Calculated properties

Formula & Symmetry & System & Theory & Remark & Result \\
\hline
cubic CoGaAl & F-43m & - & SevenNet-l3i5 (machine-learned potential) & - & aggregate compressional wave velocity V_P 4.996 km s⁻¹; transverse acoustic velocity v_T in polycrystalline form 2.179 km s⁻¹; Debye temperature derived from elastic moduli 295.8 K \\
tetragonal BaSrHfTiO₆ & I-4 & - & r²SCAN & doubtful: it includes the strain energy of another functional's geometry & ΔH_f -3.6 eV/atom \\
hexagonal K₃Na₃CoO₄ & P6₃mc & - & PBE+U & - & V/N 17 A^3/atom \\
GeSnS₂Se₂ & - & 2D sheet, under an in-plane biaxial strain of -1.2% & PBEsol & - & E(ε) − E(0) 3.670 meV atom⁻¹; mean in-plane stress (σ_xx + σ_yy)/2 (negative in compression) -1.237 N/m \\